DFT results

monoclinic ZrO2 (P21/c), Nb(Zr)-Ca(Zr) pair, charge -1, atom: O with 1 Nb at 1.85 Å, 1 Zr at 2.19 Å and 1 Ca at 2.28 Å, 1.9 Å from the defect by HSE06 ΔSCF on r²SCAN geometries (remark: such values missed their lab check) => core-level O 1s binding-energy shift (relative to the same site in the perfect crystal) -0.06 eV, core-level O 1s binding-energy shift (relative to the mean over O's sites in the perfect crystal) -0.31 eV
W(001)/orthorhombic Hf0.5Zr0.5O2/W(001) stack with 6.0 extra O atoms per nm², O atom (bonded to 2 W at 2.03 to 2.45 Å and 2 Hf at 2.12 to 2.35 Å; 2.4 Å from the defect's centre; 1.7 Å into the orthorhombic Hf0.5Zr0.5O2 from the electrode's outer plane that the polarization points away from) at interstitial H (0.9 Å outside the electrode's outer plane that the polarization points away from) in a stack by r²SCAN ΔSCF (remark: atoms' shifts narrowly missed their lab check; one small model of the interface; the stack has a lower, rebuilt form; the shift's zero is unsure by a few tenths of an eV) => core-level O 1s binding-energy shift (relative to the mean line 3 to 5.5 Å from the metal in the orthorhombic Hf0.5Zr0.5O2 without the defect) -0.68 eV
bare 4H-SiC(11-20), O atom (in CH3O; bonded to C, and to Si of the surface) of reacted MeOH (split into CH3O (on Si) and H (on C)), adsorbate coverage of 0.93 per nm² by r²SCAN ΔSCF on r²SCAN+rVV10 geometries (remark: not checked against measurements; other products may be lower) => core-level O 1s binding-energy shift (relative to O bonded to H and C in gaseous MeOH) -2.46 eV, initial-state part of the O 1s shift (relative to O bonded to H and C in gaseous MeOH) 0.25 eV, final-state (screening) part of the O 1s shift (relative to O bonded to H and C in gaseous MeOH) -2.71 eV
Si(100)-(2×1) slab with one NH2 at the same end of every dimer in a row and one H at the opposite end, O atom (in O2Ru; bonded to Ru, and to Si of the surface) of reacted RuO4 (split into ORu (on Si) and 3 × O (on Si)), adsorbate coverage of 0.85 per nm² by r²SCAN ΔSCF on r²SCAN+rVV10 geometries (remark: not checked against measurements; other products may be lower) => core-level O 1s binding-energy shift (relative to O bonded to Ru in gaseous RuO4) -5.68 eV, initial-state part of the O 1s shift (relative to O bonded to Ru in gaseous RuO4) -3.70 eV, final-state (screening) part of the O 1s shift (relative to O bonded to Ru in gaseous RuO4) -1.98 eV
amorphous In-Zn oxide (In:Zn = 1:3), O atom (neighbours Zn at 1.91 Å (which has 3 O), In at 2.11 Å (6 O), Zn at 2.13 Å (4 O), Zn at 2.18 Å (4 O); 2.73 Å from the defect) at an O vacancy (charge +2; the missing O was bonded to 4 Zn; nearest metals Zn at 1.5 Å, Zn at 1.9 Å, Zn at 2.8 Å, Zn at 2.9 Å and Zn at 3.0 Å) by LAK ΔSCF on r²SCAN geometries (remark: not checked against measurements; a learned potential made the glass; includes a lasting rearrangement of the glass; without the cell's charged background, about 0.2 eV higher per unit of positive charge) => core-level O 1s binding-energy shift (relative to its element's mean in the defect-free film) 0.53 eV
amorphous SiO2 with an orthorhombic Hf0.5Zr0.5O2(100) overlayer, O atom (bonded to 2 Hf at 2.06 to 2.59 Å and 2 Zr at 2.07 to 2.15 Å; 2.8 Å from the defect's centre; 2.9 Å into the orthorhombic Hf0.5Zr0.5O2 from the interface) at an O vacancy (charge +1; spin moment 1 μB; 4.5 Å into the orthorhombic Hf0.5Zr0.5O2 from the interface) in a stack by PBEsol ΔSCF on HSE06 geometries (remark: atoms' shifts narrowly missed their lab check; one small model of the interface; the alloy is an ordered stand-in; the mean of any spin-split line) => core-level O 1s binding-energy shift (relative to the mean line inside the orthorhombic Hf0.5Zr0.5O2 without the defect) 0.31 eV
amorphous Ga-Zn oxide (Ga:Zn = 1:1), O atom (neighbours Ga at 1.81 Å (which has 4 O), Zn at 1.87 Å (3 O), Zn at 1.93 Å (4 O); 3.08 Å from the defect) at an O vacancy (charge +2; the missing O was bonded to 3 Ga; nearest metals Ga at 1.8 Å, Ga at 2.2 Å, Ga at 2.5 Å, Zn at 2.9 Å and Zn at 3.8 Å) by LAK ΔSCF on r²SCAN geometries (remark: not checked against measurements; a learned potential made the glass; includes a lasting rearrangement of the glass; without the cell's charged background, about 0.2 eV higher per unit of positive charge) => core-level O 1s binding-energy shift (relative to its element's mean in the defect-free film) -0.03 eV
amorphous HfO2 on amorphous Al2O3, O atom (bonded to 1 H at 1.02 Å and 2 Al at 1.77 to 1.83 Å; bonded to the added H; 4.1 Å into the amorphous Al2O3 from the interface) at interstitial H (charge +1; 4.9 Å into the amorphous Al2O3 from the interface) in a stack by r²SCAN ΔSCF on HSE06 geometries (remark: atoms' shifts narrowly missed their lab check; one small model of the interface) => core-level O 1s binding-energy shift (relative to the mean line inside the amorphous Al2O3 without the defect) 1.60 eV
In-Ga-Zn oxide (amorphous, 1:4:1 metal atomic ratio), O atom (neighbours Ga at 1.82 Å (which has 4 O), Ga at 1.87 Å (5 O), Zn at 1.94 Å (4 O)), defect-free quenched configuration #6 by r²SCAN ΔSCF (remark: not checked against measurements; a learned potential made the glass) => core-level O 1s binding-energy shift (relative to its element's mean in the defect-free film) -0.25 eV
hexagonal La2O3 (P-3m1), Cu(La), charge -2, atom: O with 3 La at 2.30 to 2.33 Å, 2.5 Å from the defect by HSE06 ΔSCF on r²SCAN geometries (remark: such values missed their lab check) => core-level O 1s binding-energy shift (relative to the same site in the perfect crystal) -0.66 eV, core-level O 1s binding-energy shift (relative to the mean over O's sites in the perfect crystal) -0.53 eV
silanol-terminated SiO2 (α-cristobalite, (101) face) with 4.9 single ≡Si–OH sites per nm², O atom (in C3H9O4Si; bonded to O and Si) of the adsorbed product of the step O-SiMe2(OMe)* + O3 → O-SiMe(OMe)(OOOMe)* (earlier: SiMe2(OMe)2 binds at O-H and loses OMe as MeOH), adsorbate coverage of 0.61 per nm² by PBEsol ΔSCF on r²SCAN+rVV10 geometries (remark: not checked against measurements; the product may have lower forms; less sure, as electrons probably drifted into a level that the hole pulls down) => core-level O 1s binding-energy shift (relative to O bonded to O in gaseous O3) -2.92 eV
OH-terminated amorphous HfO2 (6.7 OH nm⁻²), O atom (in a molecule with no bond to the surface; bonded to H and S; donating an H bond to O) of intact adsorbed MeSO3H, adsorbate coverage of 0.84 per nm² by r²SCAN ΔSCF on r²SCAN+rVV10 geometries (remark: not checked against measurements; one small patch, and a learned potential made the glass; at best metastable, as a reacted form is lower) => core-level O 1s binding-energy shift (relative to O bonded to H and S in gaseous MeSO3H) -2.60 eV, initial-state part of the O 1s shift (relative to O bonded to H and S in gaseous MeSO3H) -0.84 eV, final-state (screening) part of the O 1s shift (relative to O bonded to H and S in gaseous MeSO3H) -1.76 eV